amorphous multicomponent oxide with In, Ga and Zn cations in a mole ratio of 10:1:1, In atom (bonded to 6 O; 2.76 Å from the defect) at interstitial H (charge -1; as a hydroxyl; nearest metals In at 2.7 Å, In at 2.8 Å, Zn at 2.9 Å, In at 3.2 Å and In at 3.3 Å); HSE06 on r²SCAN geometries (remark: such values missed their lab check, which had only other elements; a learned potential made the glass; it may ionize in a larger cell; metals trap two of the electrons, and in HSE06 such forms are almost never as stable as charge +1); ¹¹⁵In quadrupolar coupling constant C_Q: 265 MHz
Br-terminated Si(100)-(2×1), one Br per dimer atom, etch step (*Si)2SiBr2 + HBr(g) → (*Si)SiBr3 + *SiH (HBr breaking the Si-Si back bond; once the site has reacted with 1 Br2), 1.18 nm² supercell; RPBE//r²SCAN+rVV10 (remark: not checked against measurements; includes the strain of a crowded layer; one ligand starts as a bridge to another atom); ΔE_ads before reaction (negative if bound): 0.09 eV
stepped Ta(110) surface with a single Nb adatom at a close-packed step; transition-state theory on r²SCAN+rVV10 with PBEsol's prefactor (remark: this method missed its lab check on barriers; the program warned about an electronic state; the slab's magnetism may be an artefact); step-edge diffusion hop rate per path along the lower side of the step at 25 °C: 47000 s⁻¹; step-edge diffusion hop rate per path along the lower side of the step at 100 °C: 1.7e+06 s⁻¹; step-edge diffusion hop rate per path along the lower side of the step at 250 °C: 9.8e+07 s⁻¹; step-edge diffusion hop rate per path along the lower side of the step at 400 °C: 9.3e+08 s⁻¹
clean rutile TiO2 (110) surface, ordered monolayer of the thiol C6HF5S (R-SH → RS* + H*, R = pentafluorophenyl, H* on a surface anion), 2.09 molecules/nm², 2 per cell; rev-vdW-DF2 (remark: this kind of calculation missed its lab check; sensitive to the slab's thickness); SAM thickness (uncoated surface's top atom to molecules' top atom, H atoms excluded): 3.9 Å